Calculated properties

Compound & Symmetry & Case & Method & Remark & Result \\
\hline
polar o-Hf0.5Zr0.5O2 co-doped on the cation sublattice with Mg (3.12%) and Ta (6.25%) & - & zero external stress, single Zr15Hf14Ta2MgO64 SQS cell, concerted ferroelectric switching via tetragonal geometry & r2SCAN+rVV10 & - & transition-state volume per cation 33.44 Å3; calculated band gap (at the transition state) 4.41 eV \\
monoclinic gallium sesquioxide & - & Al_Ga-Ca_Ga, charge 0, spin 1/2, on the Ga site with 6 O at a mean 2.00 Å and the Ga site with 6 O at a mean 2.00 Å, about C1 symmetry, nucleus: O with 3 Ga at 1.84 to 1.96 Å, 2.89 Å from the atom with the most spin & HSE & - & ¹⁷O isotropic hyperfine coupling constant -7.50 MHz; anisotropic ¹⁷O hyperfine coupling constant b (A∥ = a + 2b) -6.91 MHz; nuclear quadrupole coupling constant of ¹⁷O 4.54 MHz; electric field gradient asymmetry parameter 0.44; Voronoi spin population of the atom 0.037 electrons; s-orbital spin population in the atom's PAW sphere 0.001 electrons \\
aqueous reaction [Y(SO4)(H2O)7]+ + SO42- ⇄ [Y(SO4)2(H2O)6]- + H2O & - & ligand, in any protonation state: sulfate & PBE0-D3(BJ)/SMD//B3LYP-D4 with 12 explicit outer waters & the same calculation in ωB97M-V/SMD missed its lab check; the method's mean absolute error on like measurements is 3.3 log units & base-10 logarithm of the binding constant K at 25 °C 5.4 \\
alpha-Al2O3 & R-3c & C on Al's site next to La on Al's site, charge +2, C1 symmetry, local vibrational mode: the 3rd highest of 3, mostly of atoms other than the defect's C & RPBE at r2SCAN's lattice & its lab check passed, but had no case like this & ω_harm 1041 cm-1 \\